Computed values

When a Hf atom (bonded to 7 O at 2.01 to 2.71 Å and 1 N at 2.63 Å; 2.8 Å into the amorphous HfO2 from the electrode's outer plane) in a stack of HfO2 (amorphous) contacted on both sides by TaN(001) is calculated with r2SCAN ΔSCF (remark: atoms' shifts narrowly missed their lab check; one small model of the interface; a final state screened by an electron from the metal, up to 1 eV under the poorly screened one; the oxide's binding energies are probably too high), the difference of the Hf 4f binding energy from that of gaseous HfF4 (the solid's counted from the Fermi level, and the gas's from the vacuum level) is -7.73 eV.
We ran r2SCAN + T-matrix and Boltzmann transport on Sb on B's site in cubic BAs in F-43m (neutral) (remark: this method missed its lab check; rough, as its electronic state depends on the k-points; rough, as an atom is too loosely held to be harmonic) and found that its lattice thermal conductivity at 300 K (1e17 defects/cm³) is 1410 W/(m K), its lattice thermal conductivity at 300 K (1e18 defects/cm³) is 1140 W/(m K), its lattice thermal conductivity at 300 K (1e19 defects/cm³) is 447 W/(m K) and its lattice thermal conductivity at 300 K (1e20 defects/cm³) is 87.8 W/(m K).
We ran HSE06 on r2SCAN geometries on an O vacancy (charge +1; the missing O was bonded to 1 Ga and 3 Zn; nearest metals Ga at 1.6 Å, Zn at 2.0 Å, Zn at 2.2 Å, Zn at 2.3 Å and Zn at 3.2 Å) in a-Ga-Zn-O (cation ratio Ga:Zn = 1:2) (remark: not checked against measurements; a learned potential made the glass; this form is never the stable one in HSE06) and found that its standard deviation of the whole ESR pattern from In, Ga and H hyperfine splittings is 68.8 mT, its standard deviation of the whole ESR pattern from In, Ga and H hyperfine splittings (without the nucleus that adds most) is 3.8 mT and its participation ratio of the spin (as a share of a cell of about 160 atoms) is 0.038.
We ran r2SCAN+rVV10 on the reaction MoCl5 → MoCl5* (between the inhibitors) at a full inhibitor layer of acetic acid (bound by AcOH → C2H3O2* + ½ H2; 6.8 per nm²), less one molecule per cell, on clean Co(0001) surface (1.47 nm² of surface per supercell) (remark: not checked against measurements; other bonds change too; the inhibitors move aside, over an unknown barrier) and found that its reaction energy (from the separated reactants to the adsorbed products) is -2.98 eV.
We ran r2SCAN+rVV10//rev-vdW-DF2 on star-C4 adsorbed on Si-terminated Mo3Si(110) (star-C4: three bare carbon atoms around a fourth) (remark: the same calculation in rev-vdW-DF2 missed its lab check; the surface itself rearranges) and found that its formation energy (against CH4(g) and H2(g)) is 9.37 eV.
We ran DFT-r2SCAN on a nearest-neighbor Sb_Si–N_i pair in Si (spin state with total moment 1 μB for defect charge +1 and 0 μB for defect charge 0) (remark: other motions may carry the capture; the carrier changes its orbital on the way; such barriers missed their lab check, and real ones can be far lower) and found that its Marcus capture barrier (electron capture at charge +1) is 0.04 eV.
We ran harmonic transition-state theory on optB88-vdW//rev-vdW-DF2 on RhI3* → RhI2* + I* on Rh(111) (remark: the same calculation in rev-vdW-DF2 missed its lab check on barriers) and found that its log10 of the forward rate constant in s⁻¹ (200 °C) is 10.7, its log10 of the forward rate constant in s⁻¹ (300 °C) is 11.0, its log10 of the forward rate constant in s⁻¹ (400 °C) is 11.3, its log10 of the backward rate constant in s⁻¹ (300 °C, per site at unit coverages) is 10.7 and its log10 of the reaction probability per collision from the gas (300 °C) is 0.0.
When Pt_5 cluster on the clean AlN(10-10) surface (lowest-energy structure found, unreacted with the surface) is calculated with rev-vdW-DF2 (remark: the same calculation in r2SCAN+rVV10 missed its lab check; a larger cell may hold a lower, longer shape), the binding energy per atom against isolated adatoms (positive if bound) is 0.74 eV, the energy to detach one atom as an isolated adatom is 1.09 eV, the energy per atom relative to the bulk metal is 0.96 eV and the energy to split into adsorbed clusters of 3 and 2 atoms is 1.86 eV.
When the Ia-3 phase of In2O3 with antimony incorporated at 3.12% of its indium sites (9.5×10²⁰ dopants per cm³) (ordered neutral dopants, site CN = 6 (O neighbors), undoped-host lattice (r2SCAN), site sym. -3, w/o SOC) is calculated with DFT-r2SCAN (remark: not checked against measurements; another form is close in energy, and other methods may prefer it), the band velocity relative to the undoped band's (corrected for the array's band folding, at the Fermi surface) is 0.99, the spectral weight kept by the unfolded band (at the Fermi surface) is 86 %, the share of the band on Sb (at the Fermi surface) is 6.1 % and the share of the band on the replaced atom before doping (at the Fermi surface) is 1.7 %.
When an O atom (bonded to 2 In and 2 Zn at 1.95 to 2.26 Å) in amorphous In-Ga-Zn-O (In:Ga:Zn = 2:1:2) (non-defective cell, melt-quench realization 1) is calculated with HSE06 on r2SCAN geometries (remark: such values missed their lab check; a learned potential made the glass), the quadrupole coupling C_Q of ¹⁷O is -1.74 MHz.
When vacancy-compensated Sb-doped Pca2₁ HfO2, Sb on 18.8% of cation sites and vacancies on 4.69% of O sites (σ = 0, Hf26Sb6O61 SQS (one configuration), homogeneous P reversal through P4_2/nmc) is calculated with r2SCAN+rVV10 (remark: not checked against measurements; the tetragonal structure is distorted; the reversed state isn't stable), the barrier to reach the tetragonal phase is 50.4 meV per formula unit.
We ran DFT-r2SCAN on H migration by the interstitial mechanism in BN in F-43m (path: the lowest for long-range travel, charge +1) (remark: not checked against measurements) and found that its migration barrier at a hydrostatic volume change of -1.5% is 0.320 eV, its migration barrier at a hydrostatic volume change of +1.5% is 0.441 eV, its migration barrier at -2% biaxial strain in the (001) plane in the most favourable orientation is 0.249 eV, its migration barrier at +2% biaxial strain in the (001) plane in the most favourable orientation is 0.508 eV, its migration barrier at -1% strain under uniaxial stress along [110] in the most favourable orientation is 0.372 eV and its migration barrier at +1% strain under uniaxial stress along [110] in the most favourable orientation is 0.479 eV.